Computed values

Within DFT (r2SCAN), Sc3CAs in Cmcm is found to have a shortest Sc–C distance of 2.27 Å and a shortest Sc–As distance of 2.75 Å.
ScBiAg2Se4 in No. 10 was studied in DFT (r2SCAN), where its shortest Sc–Se distance equals 2.77 Å, its shortest Ag–Se distance equals 2.81 Å and its shortest Bi–Se distance equals 2.91 Å.